DFT results

Task: estimate the HSE06 on r²SCAN geometries result for an O atom (bonded to 1 Ga and 2 Zn; 2.69 Å from the defect) at interstitial H (charge +1; as a hydroxyl; nearest metals Zn at 2.5 Å, Ga at 2.7 Å, In at 2.8 Å, Zn at 2.9 Å and Zn at 3.0 Å) in amorphous InGaZnO4 of low density (5.53 g/cm³) (remark: such values missed their lab check; a learned potential made the glass).
Answer: C_Q (e²qQ/h) of ¹⁷O 5.32 MHz